Calculated properties

When P₂Se₇Zr (Fddd, No. 70) is calculated with r2SCAN+rVV10 shifted to the HSE06 gap, the long-wavelength refractive index is 2.72, the ion-clamped dielectric constant is 7.40, the index of refraction at 589 nm is 3.19, the optical birefringence (λ → ∞) is 0.290, the birefringence (λ = 589 nm) is 0.305 and the direct absorption onset at α = 1 μm⁻¹ is 1.97 eV. We ran r2SCAN+rVV10 shifted to the HSE06 gap on ErSe₂Tl (R-3m, No. 166) and found that its long-wavelength refractive index is 2.76, its ion-clamped dielectric constant is 7.59, its index of refraction at 589 nm is 3.02, its optical birefringence (λ → ∞) is 0.114, its birefringence (λ = 589 nm) is 0.150 and its direct absorption onset at α = 1 μm⁻¹ is 2.88 eV. When SrTiF₆ (strontium hexafluorotitanate) (R-3m, No. 166) is calculated with r2SCAN shifted to the HSE06 gap, the long-wavelength refractive index is 1.59, the ion-clamped dielectric constant is 2.52, the index of refraction at 589 nm is 1.60, the optical birefringence (λ → ∞) is 0.031, the birefringence (λ = 589 nm) is 0.032 and the ν_d is 55. We ran r2SCAN+U shifted to the HSE06 gap on MoO₆Sc₂V (R3, No. 146) and found that its long-wavelength refractive index is 2.19, its ion-clamped dielectric constant is 4.82, its index of refraction at 589 nm is 2.28, its optical birefringence (λ → ∞) is 0.038, its birefringence (λ = 589 nm) is 0.047 and its direct absorption onset at α = 1 μm⁻¹ is 2.59 eV. When SrPtGeO5 (C2/c) is calculated with r2SCAN shifted to the HSE06 gap, the long-wavelength refractive index is 2.22, the ion-clamped dielectric constant is 4.91, the index of refraction at 589 nm is 2.45, the optical birefringence (λ → ∞) is 0.056, the birefringence (λ = 589 nm) is 0.127 and the direct absorption onset at α = 1 μm⁻¹ is 2.14 eV. When NiO₈PbS₂ (C2/m, No. 12) is calculated with r2SCAN+U shifted to the HSE06 gap, the long-wavelength refractive index is 1.75, the ion-clamped dielectric constant is 3.07, the index of refraction at 589 nm is 1.77, the optical birefringence (λ → ∞) is 0.044, the birefringence (λ = 589 nm) is 0.045 and the ν_d is 51. We ran r2SCAN+rVV10 shifted to the HSE06 gap on Br₄I₃Ta₃Te (P3m1, No. 156) and found that its long-wavelength refractive index is 2.73, its ion-clamped dielectric constant is 7.44, its index of refraction at 589 nm is 2.89, its optical birefringence (λ → ∞) is 0.332, its birefringence (λ = 589 nm) is 0.233 and its direct absorption onset at α = 1 μm⁻¹ is 1.44 eV. When F₆NiRbRh (P312, No. 149) is calculated with r2SCAN+U shifted to the HSE06 gap, the long-wavelength refractive index is 1.51, the ion-clamped dielectric constant is 2.28, the index of refraction at 589 nm is 1.52, the optical birefringence (λ → ∞) is 0.033, the birefringence (λ = 589 nm) is 0.036 and the ν_d is 56. When ordered Sr₀.₇₅Ca₀.₂₅S (P4/mmm, No. 123) is calculated with r2SCAN+rVV10 shifted to the HSE06 gap, the long-wavelength refractive index is 2.09, the ion-clamped dielectric constant is 4.37, the index of refraction at 589 nm is 2.17, the optical birefringence (λ → ∞) is 0.002, the birefringence (λ = 589 nm) is 0.002 and the ν_d is 19. We ran r2SCAN shifted to the HSE06 gap on RbBiF6 (R-3) and found that its long-wavelength refractive index is 1.52, its ion-clamped dielectric constant is 2.31, its index of refraction at 589 nm is 1.54, its optical birefringence (λ → ∞) is 0.019, its birefringence (λ = 589 nm) is 0.019 and its ν_d is 46. We ran r2SCAN+rVV10 shifted to the HSE06 gap on C₈H₆ClNO₃ (P4₃, No. 78) and found that its long-wavelength refractive index is 1.66, its ion-clamped dielectric constant is 2.76, its index of refraction at 589 nm is 1.68, its optical birefringence (λ → ∞) is 0.000, its birefringence (λ = 589 nm) is 0.001 and its ν_d is 45. We ran r2SCAN shifted to the HSE06 gap on K2NaIrF6 (I4/m) and found that its long-wavelength refractive index is 1.51, its ion-clamped dielectric constant is 2.27, its index of refraction at 589 nm is 1.52, its optical birefringence (λ → ∞) is 0.001, its birefringence (λ = 589 nm) is 0.001 and its ν_d is 77. We ran r2SCAN shifted to the HSE06 gap on AgAs₂O₇Pd (C2, No. 5) and found that its long-wavelength refractive index is 2.53, its ion-clamped dielectric constant is 6.39, its index of refraction at 589 nm is 2.81, its optical birefringence (λ → ∞) is 0.339, its birefringence (λ = 589 nm) is 0.561 and its direct absorption onset at α = 1 μm⁻¹ is 1.47 eV. We ran r2SCAN+U+rVV10 shifted to the HSE06 gap on Br₆LiNa₂V (R3, No. 146) and found that its long-wavelength refractive index is 1.90, its ion-clamped dielectric constant is 3.60, its index of refraction at 589 nm is 1.99, its optical birefringence (λ → ∞) is 0.010, its birefringence (λ = 589 nm) is 0.026 and its direct absorption onset at α = 1 μm⁻¹ is 2.62 eV. When YbBr₂ (ytterbium(II) bromide) (Pbca, No. 61) is calculated with r2SCAN+rVV10 shifted to the HSE06 gap, the long-wavelength refractive index is 1.92, the ion-clamped dielectric constant is 3.70, the index of refraction at 589 nm is 1.98, the optical birefringence (λ → ∞) is 0.015, the birefringence (λ = 589 nm) is 0.017 and the ν_d is 22. We ran r2SCAN shifted to the HSE06 gap on Mn₂Na₃Se₆Ta (C2/m, No. 12) and found that its long-wavelength refractive index is 3.00, its ion-clamped dielectric constant is 9.02, its index of refraction at 589 nm is 2.78, its optical birefringence (λ → ∞) is 0.565, its birefringence (λ = 589 nm) is 0.307 and its direct absorption onset at α = 1 μm⁻¹ is 1.21 eV. We ran r2SCAN shifted to the HSE06 gap on Ba₄Cu₂O₇ (P2₁/c, No. 14) and found that its long-wavelength refractive index is 2.40, its ion-clamped dielectric constant is 5.74, its index of refraction at 589 nm is 2.92, its optical birefringence (λ → ∞) is 0.061, its birefringence (λ = 589 nm) is 0.124 and its direct absorption onset at α = 1 μm⁻¹ is 2.19 eV. When O₄ScY (Cm, No. 8) is calculated with r2SCAN shifted to the HSE06 gap, the long-wavelength refractive index is 1.96, the ion-clamped dielectric constant is 3.83, the index of refraction at 589 nm is 1.99, the optical birefringence (λ → ∞) is 0.157, the birefringence (λ = 589 nm) is 0.167 and the ν_d is 44. When Cs6SrBr8 (R-3) is calculated with r2SCAN+rVV10 shifted to the HSE06 gap, the long-wavelength refractive index is 1.66, the ion-clamped dielectric constant is 2.76, the index of refraction at 589 nm is 1.69, the optical birefringence (λ → ∞) is 0.000, the birefringence (λ = 589 nm) is 0.001 and the ν_d is 38. When Br₄Cl₃Nb₃S (P3m1, No. 156) is calculated with r2SCAN+rVV10 shifted to the HSE06 gap, the long-wavelength refractive index is 2.58, the ion-clamped dielectric constant is 6.63, the index of refraction at 589 nm is 2.37, the optical birefringence (λ → ∞) is 0.414, the birefringence (λ = 589 nm) is 0.251 and the direct absorption onset at α = 1 μm⁻¹ is 1.71 eV. When CaFeO₆Sn₂ (P4₂/nmc, No. 137) is calculated with r2SCAN+U shifted to the HSE06 gap, the long-wavelength refractive index is 2.01, the ion-clamped dielectric constant is 4.04, the index of refraction at 589 nm is 2.07, the optical birefringence (λ → ∞) is 0.006, the birefringence (λ = 589 nm) is 0.001 and the direct absorption onset at α = 1 μm⁻¹ is 3.21 eV. We ran r2SCAN shifted to the HSE06 gap with spin–orbit coupling on IK₂N₃ (P4/mbm, No. 127) and found that its long-wavelength refractive index is 1.77, its ion-clamped dielectric constant is 3.13, its index of refraction at 589 nm is 1.81, its optical birefringence (λ → ∞) is 0.209, its birefringence (λ = 589 nm) is 0.234 and its ν_d is 27. We ran r2SCAN shifted to the HSE06 gap on O₆PdTeZn (P-31c, No. 163) and found that its long-wavelength refractive index is 2.33, its ion-clamped dielectric constant is 5.43, its index of refraction at 589 nm is 2.45, its optical birefringence (λ → ∞) is 0.248, its birefringence (λ = 589 nm) is 0.296 and its ν_d is 14. We ran r2SCAN+rVV10 shifted to the HSE06 gap on TlTbMgBr6 (P-31c) and found that its long-wavelength refractive index is 1.90, its ion-clamped dielectric constant is 3.60, its index of refraction at 589 nm is 1.95, its optical birefringence (λ → ∞) is 0.006, its birefringence (λ = 589 nm) is 0.005 and its ν_d is 24.